Calculated properties

compound & case & theory & remark & As 3d XPS chemical shift relative to the defect-free host [eV] \\
\hline
cubic gallium(III) arsenide & B replacing Ga next to Cu replacing Ga ($\mathrm{B_{Ga}}$–$\mathrm{Cu_{Ga}}$), charge 0, atom: As with 1 B at 2.13 Å, 1 Cu at 2.40 Å and 2 Ga at 2.48 to 2.52 Å, 2.1 Å from the defect & HSE06 ΔSCF on r2SCAN geometries & such values missed their lab check; the ground state's spin is unsure; one k-point can split like atoms by about 0.3 eV; less sure, as charge may have moved towards the hole & -0.22 \\
zinc-blende aluminum arsenide & Sc replacing Al ($\mathrm{Sc_{Al}}$), charge 0, atom: As with 3 Al at 2.44 to 2.45 Å and 1 Sc at 2.60 Å, 2.6 Å from the defect & HSE06 ΔSCF on r2SCAN geometries & such values missed their lab check; one k-point can split like atoms by about 0.3 eV & -0.22 \\